[ωB97M-V//ωB97X-D3(BJ)] gaseous As(SMe)3, name: tris(methanethiolato)arsine: S 3p share of the orbital emptied by vertical ionization = 68 %, As 4p share of the orbital emptied by vertical ionization = 18 %, As 4s share of the orbital emptied by vertical ionization = 7 %, root-mean-square radius of the orbital emptied by vertical ionization = 2.3 Å